We ran LAK on r2SCAN geometries on a Ga atom (bonded to 4 O; 3.94 Å from the defect) at an O vacancy holding one H (charge -1; as H on metal; the missing O was bonded to 2 In and 2 Zn; nearest metals In at 1.5 Å, In at 2.1 Å, Zn at 2.5 Å, Zn at 2.6 Å and Ga at 3.9 Å) in a-InGaZnO4 (low density, 5.24 g/cc) (remark: such values missed their lab check; a learned potential made the glass; metals trap two of the electrons, and in HSE06 such forms are almost never as stable as charge +1) and found that its ⁷¹Ga quadrupole coupling constant (C_Q) is 11.4 MHz.
We ran DFT-PBEsol on an isolated Au atom adsorbed on the clean α-Al2O3(0001) surface (remark: the same calculation in r2SCAN+rVV10 missed its lab check on metal adatoms) and found that its adsorption energy relative to the free atom (negative = bound) is -1.010 eV.
We ran CCSD(T)//ωB97X-D3(BJ) on the gas-phase dissociative ionization e⁻ + n-C5H12 → CH3CH2CH2CH2CH2 + H⁺ + 2 e⁻ (parent molecule: pentane) and found that its thermochemical onset at 0 K is 17.90 eV.
We ran transition-state theory on HSE06-D3(BJ)//r2SCAN+rVV10 on the reaction PH3(g) → PH2* + H* (dissociative adsorption) at the two atoms of one dimer (bare Si and bare Si) on clean Si(001)-2×1 with a single Sb atom immediately beneath the site (lateral cell area of 2.36 nm²) (remark: r2SCAN+rVV10 missed its lab check on barriers; its electronic state is in doubt) and found that its log10 of the gas-surface reaction rate in s⁻¹ per free site at a reactant gas pressure of 1 Torr and 1000 °C is 4.6, its common logarithm of the rate constant in s⁻¹ for the adsorbed reactant to cross the barrier at 400 °C is 6.6, its common logarithm of the rate constant in s⁻¹ for the adsorbed reactant to cross the barrier at 600 °C is 7.9, its common logarithm of the rate constant in s⁻¹ for the adsorbed reactant to cross the barrier at 800 °C is 8.8 and its common logarithm of the rate constant in s⁻¹ for the adsorbed reactant to cross the barrier at 1000 °C is 9.4.
We ran HSE06-D3(BJ)//r2SCAN+rVV10 on the reaction O-H* + HfCp(NMe2)3 → O-Hf(C5H5)(NMe2)2* + HNMe2 (HfCp(NMe2)3 = (cyclopentadienyl)tris(dimethylamido)hafnium) at a full inhibitor layer of pivalic acid (bound by tBuCOOH + OH* → C5H9O2* + H2O; 2.8 per nm²), less one molecule per cell, on a-SiO2 with a surface OH coverage of 4.1 per nm² (slab cell with a surface area of 1.45 nm²) (remark: not checked against measurements; one patch of a glass that a learned potential made; the separated products may be too high; the slab has a lower form) and found that its ΔE, separated reactants → separated products is -0.80 eV.
When a H interstitial next to a H interstitial in β-trisilicon tetranitride (charge -1, spin 1/2, about Cs symmetry, nucleus: Si with 4 N at 1.71 to 1.73 Å, 3.13 Å from the atom with the most spin, mean of 2 alike) is calculated with r2SCAN on HSE06 geometries (remark: this charge is never the stable one), the net unpaired spin inside the atomic Voronoi polyhedron is 0.023 electrons.
We ran DFT-HSE06 on a Be-on-Ga substitution in β-gallia (4i lattice site, nearest-neighbour shell of 4 O atoms, mean separation 1.85 Å) (remark: not checked against measurements) and found that its lowest value of q among the stable charge states is -1 e.
When surface-bound CN on the (211) facet of rhodium (lateral cell area: 1.07 nm²) is calculated with rev-vdW-DF2, the adlayer energy of formation normalized per adsorbate, 0.9 adsorbates per nm², reference gases CH4, NH3 and H2 is 1.18 eV, the adlayer energy of formation normalized per adsorbate, 2.8 adsorbates per nm², reference gases CH4, NH3 and H2 is 1.22 eV, the adlayer energy of formation normalized per adsorbate, 3.7 adsorbates per nm², reference gases CH4, NH3 and H2 is 1.44 eV, the adlayer energy of formation normalized per adsorbate, 5.6 adsorbates per nm², reference gases CH4, NH3 and H2 is 1.79 eV, the adlayer energy of formation normalized per adsorbate, 7.5 adsorbates per nm², reference gases CH4, NH3 and H2 is 2.01 eV and the adlayer energy of formation normalized per adsorbate, 8.4 adsorbates per nm², reference gases CH4, NH3 and H2 is 2.13 eV.
When the reaction Rh(acac)* → Rh* + acac* on Al/Rh-terminated RhAl(110) (acac: acetylacetonate) is calculated with harmonic transition-state theory on rev-vdW-DF2 (remark: this method missed its lab check on barriers; an earlier saddle may be higher), the log10 k_fwd (s⁻¹) at 200 °C is 2.1, the log10 k_fwd (s⁻¹) at 300 °C is 4.2, the log10 k_fwd (s⁻¹) at 400 °C is 5.6 and the lg(k_rev/s⁻¹) at 300 °C, site-normalised, unit coverages is 7.1.
We ran B2GP-PLYP-D3(BJ)//ωB97X-D3(BJ) on F atom loss from gas-phase CF3CF=CHF to form CF3CCHF (parent molecule: (Z)-1,2,3,3,3-pentafluoropropene) (remark: not checked against measurements) and found that its D_0 is 5.15 eV.
We ran HSE06 on r2SCAN geometries on an In atom (bonded to 6 O at 2.15 to 2.42 Å) in amorphous In2O3 (defect-free, quenched sample 4) (remark: such values missed their lab check, which had only other elements; a learned potential made the glass) and found that its ¹¹⁵In C_Q is 129 MHz.
When an isolated neutral Sn–Tl atom pair (different orbitals for different spins, lowest state found) is calculated with scalar-relativistic r2SCAN, the twice the total spin projection (2S_z) at 1.6 Å is 1, the twice the total spin projection (2S_z) at 1.8 Å is 1, the twice the total spin projection (2S_z) at 2 Å is 1, the twice the total spin projection (2S_z) at 2.2 Å is 3, the twice the total spin projection (2S_z) at 2.4 Å is 3 and the twice the total spin projection (2S_z) at 2.6 Å is 3.
We ran rev-vdW-DF2 on the reaction Mo((CH3)3CN)2(N(CH3)2)2(NH)* → Mo((CH3)3CN)2(HN(CH3)2)(N(CH3)2)N* on Mo/N-terminated β-Mo2N(001) (remark: this method puts whole depositions too far uphill) and found that its reaction energy E_rxn, non-interacting separate adsorbates is 0.07 eV.
We ran DFT (LDA) on polar orthorhombic (Pca21) ZrO2 with uncompensated vacancies on 1.56% of the O sites (stress-free, Zr32O63 cell, uniform polarization reversal through the tetragonal structure) (remark: not checked against measurements) and found that its activation barrier for ferroelectric switching is 38.9 meV per formula unit, its total energy change on polarization reversal with the dopant configuration frozen is 0.2 meV per formula unit and its spontaneous polarisation along c, taken as half the switched charge is 57.6 μC/cm2.
We ran HSE06 on r2SCAN+rVV10 geometries on P42/nmc-phase Hf0.5Zr0.5O2 with 6.25% La and 6.25% Y cation substitution, compensated by vacancies on 3.12% of the O sites (fully relaxed, single Hf14Zr14La2Y2O62 SQS) (remark: not checked against measurements) and found that its energy of the highest filled state with respect to the polar Pca2_1 phase's, with the anions as the alignment reference is -0.10 eV and its anion-aligned conduction band edge, with the polar Pca21 phase's conduction band edge as zero is 0.28 eV.
When an O atom (bonded to 1 In, 1 Ga and 1 Zn; 3.30 Å from the defect) at an O vacancy holding two H (charge +2; as one H on metal and a hydroxyl; the missing O was bonded to 1 In, 1 Ga and 2 Zn; nearest metals Zn at 1.8 Å, Zn at 2.0 Å, Ga at 2.2 Å, In at 2.9 Å and Zn at 3.3 Å) in a-InGaZnO (In:Ga:Zn = 2:1:2) is calculated with LAK on r2SCAN geometries (remark: such values missed their lab check; a learned potential made the glass), the ¹⁷O quadrupole coupling constant (C_Q) is 4.00 MHz.
When the reaction O-H* + Hf(NMe2)4 → O-Hf(NMe2)3* + HNMe2 (Hf(NMe2)4 = tetrakis(dimethylamido)hafnium) at a full inhibitor layer of butylphosphonic acid (bound by BuPO3H2 + OH* → PC4H10O3* + H2O; 4.5 per nm²), less one molecule per cell, on hydroxylated monoclinic ZrO2(-111) facet bearing 4.5 bridging OH groups per square nanometer (slab cell with a surface area of 1.33 nm²) is calculated with optB88-vdW//r2SCAN+rVV10 (remark: not checked against measurements; the reference layer relaxed to a lower form; the separated products may be too high), the ΔE, separated reactants → separated products is 0.65 eV.
When bare, step-free MnP-type IrSi(100) surface with Si as the terminating layer (slab cut with (Ir) as the second layer, 1.00 Å beneath the top one, primitive surface mesh) is calculated with PBEsol with spin–orbit coupling + Boltzmann transport (remark: the same calculation in r2SCAN missed its lab check on pure metals), the diffusivity of surface scattering, 1 - p (0 if perfectly specular) is 0.182, the excess resistivity × film thickness per surface, thick-film limit, mean over current directions is 3.87 μΩ cm nm, the one surface's contribution to (ρ − ρ0)d in a thick film with current along [010] is 0.26 μΩ cm nm, the one surface's contribution to (ρ − ρ0)d in a thick film with current along [001] is 7.48 μΩ cm nm, the fraction of drift momentum lost in electron scattering, 1 - p, before relaxation (0 if specular) is 0.107 and the excess resistivity × film thickness per surface, thick-film limit, assuming completely diffuse surface scattering is 21.27 μΩ cm nm.
When the intermediate in the aqueous cleavage of the Zn-O bond of Zn(OH)(H2O)2-OZn(OH)(H2O)2 (a cluster model of an oxide of In, Ga, Zn or Sn, such as IGZO or ITO) by HF2⁻ (3 further explicit waters, etchant at 1 mol/L, a path on which the metal first binds the new group; at this point: with the bond whole and a new group other than water on the metal) is calculated with B3LYP-D4/C-PCM, the Zn–O_LG distance (LG: leaving group) is 1.978 angstrom, the d(Zn–F) of the new bond is 1.951 angstrom and the ∠(new bond, bond to LG) is 105 degrees.
When N-adsorbed hcp Ru(10-11) surface with one N adatom per surface cell (termination with the outermost layer 0.34 Å above the one beneath it, 105 Å² surface supercell) is calculated with PBEsol + Boltzmann transport (remark: the same calculation in r2SCAN missed its lab check), the diffusivity of surface scattering, 1 - p (0 if perfectly specular) is 0.676, the excess resistivity × film thickness per surface, thick-film limit, mean over current directions is 6.12 μΩ cm nm, the one surface's contribution to (ρ − ρ0)d in a thick film with current along [1-210] is 5.65 μΩ cm nm, the one surface's contribution to (ρ − ρ0)d in a thick film with current along [10-1-2] is 6.59 μΩ cm nm, the cross section for diffuse scattering per defect is 16.5 Å² and the defect contribution to resistivity times film thickness, relative to the clean surface and normalized to 1 defect/nm² is 1.50 μΩ cm nm.
We ran DD-PBE0 on HSE06 geometries on a Ge-on-N substitution in wurtzite aluminium nitride (charge +1, spin 1, about Cs symmetry, nucleus: N with 4 Al at 1.87 to 1.91 Å, 3.14 Å from the atom with the most spin, mean of 2 alike) and found that its ¹⁴N isotropic hyperfine coupling constant is 6.53 MHz, its dipolar hyperfine coupling T of ¹⁴N (A∥ = A_iso + 2T) is 2.07 MHz, its quadrupolar coupling constant CQ for nitrogen-14 is 0.30 MHz and its net unpaired spin inside the atomic Voronoi polyhedron is 0.077 electrons.
When the sublimation Hf2(C5H12N3)6Cl2(s) → Hf2(C5H12N3)6Cl2(g) (C5H12N3 has SMILES CN(C)C(=[N-])N(C)C) (P-1 phase, molecular solid, 1 formula unit in each primitive cell) is calculated with PBE0-D4//rev-vdW-DF2 (remark: the same calculation in rev-vdW-DF2 missed its lab check on differences between like compounds), the magnitude of the static lattice energy (vibrations neglected) is 206.0 kJ/mol, the approximate solid-to-gas enthalpy change at 298 K (static energy change − 2RT) is 201.1 kJ/mol and the dispersion component (D4) of the static energy of sublimation is 218.8 kJ/mol.
When hexagonal HfRuP ((0001) single crystal, transport along [11-20], fully diffuse surface scattering (p = 0)) is calculated with PBEsol + a Boltzmann size-effect model (remark: not checked against measurements; its bulk resistivity comes from a calculation that missed its lab check; the lattice has imaginary phonons at 295 K in one or more functionals; the mean free path is too short for Boltzmann transport to be reliable), the thin-film resistivity at 295 K and 5 nm thickness is 476 μΩ·cm, the thin-film resistivity at 295 K and 10 nm thickness is 448 μΩ·cm and the thin-film resistivity at 295 K and 20 nm thickness is 436 μΩ·cm.
When the gas-phase dissociative ionization e⁻ + TiCpMe3 → TiMe3 + Cp⁺ + 2 e⁻ is calculated with ωB97M-V//ωB97X-D3(BJ) (remark: not checked against measurements), the thermochemical onset at 0 K is 11.97 eV.